| crystal | case | theory | remark | O K-edge absorption onset at a cross section of 0.25 Mb [eV] | normalized first moment of the O K-edge XAS spectrum over 528–548 eV [eV] | X-ray absorption peak energy Ep (O K edge, 1st of 3 peaks) [eV] | O K-edge absorption peak energy (2nd of 3 peaks) [eV] | O K-edge photoabsorption peak location (no. 3 of 3) [eV] |
|---|---|---|---|---|---|---|---|---|
| amorphous InGaZnO_x (In/Ga/Zn molar ratio 1/3/2) | O atom (neighbours Ga at 1.83 Å (which has 4 O), Zn at 1.97 Å (4 O), In at 2.20 Å (6 O)), defect-free, melt-quenched sample 8, broadened by 1 eV, energy scale aligned to the experimental peak of ZnO | LAK with a full core hole on r2SCAN geometries | such values missed their lab check; a learned potential made the glass | 531.40 | 538.49 | 533.0 | 536.0 | 542.9 |